Within BLYP, intermetallic TaAl2 (#65) is found to have a density of states within about 0.2 eV of the Fermi level of 0.453 states/eV per atom.